Relaxed structures from a DFT study of the ligand transfer F* + TiBr4 → Br* + TiFBr3, which hands Br to a top La atom (originally bonded to 9 F) on LaF3(0001)

They can include metastable forms and reference structures, such as a clean host or a free molecule. Learned potentials proposed many of the starting structures, and made any amorphous part.

A slab (Br4F81La27Ti), relaxed in r2SCAN+rVV10 with the first 24 atoms held:
113
Lattice="12.3864 0 0 6.1932 10.727 0 0 0 27.5" pbc="T T F"
F 9.851 0.834 6.003
F 6.738 0.966 6.004
F 1.99 1.778 6.003
F 3.66 4.408 6.004
F 12.938 4.535 6
F 8.18 5.353 6.004
F 9.845 7.982 6
F 6.738 8.114 6.003
F 14.376 8.937 6
F 10.323 3.577 6.57
F 16.513 7.152 6.57
F 10.322 10.725 6.57
F 0 0 7.025
F 6.193 3.575 7.03
F 12.386 7.151 7.018
La 8.314 2.275 7.205
La 4.007 2.389 7.205
La 12.455 2.486 7.204
La 14.505 5.848 7.205
La 10.198 5.968 7.205
La 6.259 6.062 7.205
La 8.312 9.424 7.204
La 16.392 9.543 7.204
La 12.455 9.638 7.205
F 2.068 3.577 8.041
F 8.254 7.154 8.041
F 14.451 10.725 8.031
F 2.298 0.931 8.417
F 5.846 1.122 8.399
F 10.438 1.532 8.408
F 8.501 4.489 8.411
F 12.044 4.698 8.396
F 4.243 5.094 8.385
F 14.67 8.085 8.402
F 5.838 8.281 8.393
F 10.443 8.683 8.42
F 8.073 2.183 9.613
F 12.626 2.275 9.609
F 4.105 2.63 9.624
F 14.246 5.807 9.6
F 6.435 5.857 9.581
F 10.294 6.227 9.587
F 8.031 9.387 9.605
F 12.645 9.476 9.641
F 16.464 9.806 9.615
F 16.514 7.154 10.284
F 10.301 10.711 10.318
F 10.335 3.585 10.354
La 6.151 1.15 10.827
La 10.309 1.241 10.849
La 12.372 4.746 10.822
La 4.132 4.814 10.794
La 8.295 4.767 10.835
La 6.162 8.32 10.804
La 14.502 8.329 10.833
La 2.088 1.174 10.866
La 10.308 8.369 10.866
F 6.207 3.559 11.017
F 12.396 7.181 11.054
F 18.566 10.719 11.107
F 2.09 3.574 11.156
F 8.247 7.168 11.171
F 14.447 10.719 11.268
F 10.255 5.724 12.029
F 5.966 6.173 12.011
F 4.073 1.948 12.124
F 8.574 2.552 12.071
F 12.196 2.556 12.082
F 14.764 6.083 12.07
F 16.509 9.161 12.064
F 8.564 9.652 12.082
F 12.017 9.761 12.136
F 4.565 4.376 13.109
F 12.515 5.273 13.137
F 10.388 0.869 13.271
F 1.655 1.037 13.335
F 6.434 1.445 13.252
F 7.966 4.839 13.254
F 6.403 8.511 13.255
F 14.139 8.483 13.263
F 10.345 8.11 13.375
F 10.423 3.583 13.702
F 4.073 7.045 13.72
F 4.04 0.039 14.055
F 2.099 3.575 14.152
La 6.081 5.963 14.417
La 12.333 2.339 14.513
La 4.287 2.439 14.497
La 8.42 2.459 14.479
La 10.394 5.844 14.466
La 14.407 5.989 14.495
La 16.483 9.334 14.459
La 8.23 9.538 14.477
La 12.321 9.663 14.526
F 8.247 7.121 14.777
F 14.484 10.721 14.85
F 12.361 7.27 14.99
F 18.49 10.597 14.991
F 6.326 3.621 15.061
F 12.301 4.538 15.523
F 4.006 4.993 15.508
F 5.838 1.011 15.675
F 10.339 1.819 15.711
F 8.903 4.448 15.667
F 5.626 7.915 15.663
F 14.965 7.999 15.694
F 10.241 8.852 15.902
Br 2.261 1.408 16.518
F 10.454 6.503 16.948
Ti 10.294 8.094 17.763
Br 7.999 8.775 17.835
Br 12.348 9.354 17.891
Br 10.387 7.329 19.979
